[r2SCAN+rVV10] K2PdBrCl3 [Amm2]: density of states effective mass for electrons = 1.4 m₀, NC (300 K) = 4.1e+19 cm⁻³, E_CB2 − E_CB1 = 4.35 eV, hole effective mass = 4.3 m₀, m*_DOS,h = 8.5 m₀, effective density of states in the valence band at room temperature = 6.2e+20 cm⁻³
[r2SCAN+rVV10] BaBiBSe4 [P21/m]: calculated direct band gap with SOC = 1.23 eV
[r2SCAN shifted to the HSE06 gap] AgAlF5 [Immm]: zero-frequency electronic refractive index = 1.54, ε_inf = 2.38, refractive index at 589 nm = 1.58, double refraction at long wavelengths = 0.107, birefringence Δn at 589 nm = 0.119, V-number = 12
[r²SCAN] Sc4NbN5 [Immm]: CIELAB lightness L* = 57, a* = 18, CIELAB yellow-blue coordinate b* = 18, chroma C* = 25
[r2SCAN+rVV10] Ba6Te3SeS2 [C2/m]: stiffness coefficient c44 = 30.6 GPa, stiffness coefficient c55 = 30.6 GPa, stiffness coefficient c66 = 21.8 GPa, stiffness coefficient c15 = -10.8 GPa, stiffness coefficient c25 = 10.8 GPa, stiffness coefficient c35 = 0.0 GPa
[r²SCAN] Cu2SnSeS2 [Cmc21]: CIELAB lightness L* = 62, a* = 4, CIELAB yellow-blue coordinate b* = 6, chroma C* = 7
[r2SCAN+U] CsBaTiF6 [Imma]: local magnetic moment on Ti = 0.71 Bohr magnetons
[HSE06] SrEuMgWO6 [F-43m]: calculated band gap Eg = 1.63 eV
[r²SCAN] Rb3SrHg2F9 [P-3m1]: Hg–F nearest-neighbor distance = 2.26 angstrom, Sr–F nearest-neighbor distance = 2.36 angstrom, Rb–F nearest-neighbor distance = 2.99 angstrom
[r2SCAN+rVV10] AsP [P-3m1]: avg. Bader charge (As) = 0.16 e, avg. Bader charge (P) = -0.16 e
[r2SCAN+rVV10] C14H22N2Sn [Cmcm]: energy separation between the two highest valence bands = 0.00 eV
[r²SCAN] FrPdF3 [Pm-3m]: spacing between the uppermost valence band and the next one of like spin = 0.00 eV